silver cadmium gallium telluride (AgCdGaTe3) (space group Cm), Cm-ordered, unlike-pair fraction 57%; PET-OMAD-S+D3(BJ) (machine-learned potential); isotropic aggregate VS: 1.572 km s⁻¹; θD^el: 169.1 K
Cd2FeHgTe4 (space group Pmm2); r2SCAN meta-GGA; average volume per atom: 33.4 Å³ per atom
C14H12O8S4 (space group P-1), +1.2% [100] uniaxial strain; M06-2X; calculated band gap: 4.03 eV
In-Sn-Cu compound InSnCu2 (space group P-3m1), P-3m1-ordered, unlike-pair fraction 75%; BEEF-vdW; calculated band gap: 0.00 eV
Ti-Ni-Zn-Al compound Ti2Ni4ZnAl (space group P-3m1), -1.2% [1-100] uniaxial strain; HISS; average volume per atom: 12.8 Å³ per atom
Mn-Fe-Co-Ni compound MnFe3CoNi3 (space group Imm2); MACE-MPA-0 (machine-learned potential) (remark: without LO-TO splitting); top zone-centre optical mode: 248 cm-1
yttrium palladium copper silicide (YPd4Cu2Si) (space group R-3m), -1.5% biaxial strain parallel to (0001); v2-sregTM; density of states N(E) averaged over approximately EF ± 0.2 eV: 0.464 states/eV per atom
C10H9N3 (space group P-1), at 1.5 gigapascals; r2SCAN+D3(BJ); mh* (harmonic average over directions): 2.459 m0
vanadium titanium molybdenum sulfide (V2TiMoS8) (space group Pmm2); HSE06+D3(BJ); heat of formation: -1.15 eV/atom
platinum copper fluoride (PtCuF4) (space group Immm), -1.5% [100] uniaxial strain; r2SCAN meta-GGA; unit cell dimension a: 2.866 Å; unit-cell parameter b: 7.057 Å; length of lattice vector c: 7.755 Å; D_calc: 7.085 g/cm³; mean NN distance: 1.943 Å; shortest Pt–X distance (X in the first shell): 1.976 Å
cesium copper gold carbide (Cs2CuAuC4) (space group P4/mmm); BEEF-vdW; minimum optical phonon frequency ω_min at the Γ point (imaginary modes negative): 30.65 cm-1
Cs3NbO2S2 (space group Imm2); vdW-DF3-opt1 (remark: doubtful); mh* (harmonic average over directions): 2.817 m0